Crystal & Space group & System & Method & Result \\
\hline
CuC$_{2}$N$_{3}$ & Pnma & +1% (001) biaxial strain & DFT (r2SCAN) & longest Cu bond length in the first coordination shell 1.811 Å \\
CrCu3 & Pmmn & - & DFT-PBEsol & longest Cu bond length in the first coordination shell 2.636 Å \\
C$_{12}$H$_{12}$Br$_{4}$CuN$_{2}$ & P$\bar{1}$ & - & r²SCAN+D3(BJ) & longest Cu bond length in the first coordination shell 2.451 Å \\
TiNiCu$_{4}$Al$_{2}$ & Pmmm & -1% (010) biaxial strain & DFT (r2SCAN) & longest Cu bond length in the first coordination shell 2.791 Å \\
Zr$_{2}$MnCu & Immm & +1.5% (001) biaxial strain & DFT (r2SCAN) & longest Cu bond length in the first coordination shell 3.272 Å; ε$_{⊥}$ (normal to the (001) plane) -1.422 % \\
CuZnGa2 & Cmcm & - & DFT (r2SCAN) & longest Cu bond length in the first coordination shell 2.661 Å \\
Ir3Fe3Cu2 & Cmmm & - & DFT-PBEsol & longest Cu bond length in the first coordination shell 2.646 Å \\
CuFeBr2I2 & P1 & -1% biaxial strain in the (001) plane & hybrid DFT (HSE06) & longest Cu bond length in the first coordination shell 2.609 Å; ε$_{⊥}$ (normal to the (001) plane) 0.743 % \\
AgCuAu$_{2}$Sn$_{2}$ & Immm & - & DFT (r2SCAN) & longest Cu bond length in the first coordination shell 3.040 Å \\
CuMoO$_{4}$-III & - & -2% (001) biaxial strain & DFT (r2SCAN) & longest Cu bond length in the first coordination shell 2.006 Å; ε$_{⊥}$ (normal to the (001) plane) 2.043 % \\
Y$_{3}$Cu$_{4}$Ge$_{4}$ & Immm & uniaxially strained by +3% along [001] & DFT (r2SCAN) & longest Cu bond length in the first coordination shell 2.634 Å; average transverse strain -0.554 % \\
NiAgCu$_{12}$Ge$_{2}$ & Imm2 & -1.2% (001) biaxial strain & DFT (r2SCAN) & longest Cu bond length in the first coordination shell 2.691 Å; ε$_{⊥}$ (normal to the (001) plane) 1.268 % \\
MnCu$_{3}$Fe$_{6}$Al$_{6}$ & C2 & -1% (010) biaxial strain & DFT-PBEsol & longest Cu bond length in the first coordination shell 2.944 Å; ε$_{⊥}$ (normal to the (010) plane) 0.547 % \\
Hf$_{2}$Ti$_{2}$PdCu & Cmmm & -2.4% (001) biaxial strain & DFT (r2SCAN) & longest Cu bond length in the first coordination shell 3.062 Å; ε$_{⊥}$ (normal to the (001) plane) 2.822 % \\
CuAg$_{5}$ & Cmmm & -3% (001) biaxial strain & DFT (r2SCAN) & longest Cu bond length in the first coordination shell 2.879 Å; ε$_{⊥}$ (normal to the (001) plane) 4.353 % \\
CuInSnTeSe$_{3}$ & P1 & uniaxially strained by +2.4% along [010] & hybrid DFT (HSE06) & longest Cu bond length in the first coordination shell 2.624 Å; average transverse strain -0.745 % \\
Cu$_{2}$ZnSnS$_{4}$ & Pmn2$_{1}$ & +2.4% (010) biaxial strain & hybrid DFT (HSE06) & longest Cu bond length in the first coordination shell 2.363 Å; ε$_{⊥}$ (normal to the (010) plane) -1.831 % \\
orthorhombic SrCuO$_{2}$ & - & uniaxially strained by -2.4% along [001] & DFT (r2SCAN) & longest Cu bond length in the first coordination shell 1.922 Å; average transverse strain 0.631 % \\
Au$_{9}$CuAg$_{2}$ & Cmmm & at 4 gigapascals & DFT (r2SCAN) & longest Cu bond length in the first coordination shell 2.831 Å; volume change -2.533 % \\
Cu$_{2}$ZnGeSTe$_{3}$ & Cm & +1.2% (001) biaxial strain & DFT (r2SCAN) & longest Cu bond length in the first coordination shell 2.595 Å; ε$_{⊥}$ (normal to the (001) plane) -1.381 % \\
CoNiAgCu & Pmm2 & - & DFT-PBEsol & longest Cu bond length in the first coordination shell 2.591 Å \\
CuAlSSe & I2$_{1}$2$_{1}$2$_{1}$ & - & hybrid DFT (HSE06) & longest Cu bond length in the first coordination shell 2.449 Å \\
Cu$_{3}$AgZn$_{2}$Si$_{2}$Te$_{8}$ & C2 & +0.5% (010) biaxial strain & DFT (r2SCAN) & longest Cu bond length in the first coordination shell 2.580 Å; ε$_{⊥}$ (normal to the (010) plane) -0.582 % \\
Pd$_{2}$Cu$_{13}$ & P$\bar{1}$ & +3% (001) biaxial strain & DFT (r2SCAN) & longest Cu bond length in the first coordination shell 2.841 Å; ε$_{⊥}$ (normal to the (001) plane) -3.863 % \\